Simulation summary

When the band of the O-H stretch of weakly hydrogen-bonded OH bonded to Si (one mode per cell) at the reacting site before the step O-MoCl4* + SiH4 → O-MoHCl3* + SiH3Cl (earlier: MoCl5 binds at O-H and loses Cl as HCl) on hydroxylated α-cristobalite SiO₂(101) (single silanols, 4.9 OH/nm²) (lateral cell size 1.6 nm²) is calculated with r2SCAN+rVV10, the mean internuclear distance r of the bonds taking part in the stretch is 0.968 Å, the k∥ (Cartesian, interatomic, along the bond) is 46.1 eV/Å² and the HB length (H...Cl) is 2.33 Å.